vdW-DF-cx predicts that Ni3InSn2 (P6/mmm) has a volume of 17.3 Å³/atom.
r2SCAN gives Al2PSb (Pmc21) a unit-cell edge length a of 4.100 Å, a unit cell dimension b of 7.117 Å, a cell length c of 6.754 Å, a theoretical density of 3.483 g/cm³ and a mean nearest-neighbour (NN) spacing of 2.453 Å.
WC gives HgCd2S2Te (P3m1, No. 156) a volume of 28.1 Å³/atom.
DD-r2SCANH predicts that GaNbF6 (Fm-3m) has a calculated direct band gap of 7.209 eV.